## InGeS3 (space group C2/m), at 1.5 GPa
mBJ results
calculated band gap: 1.3 eV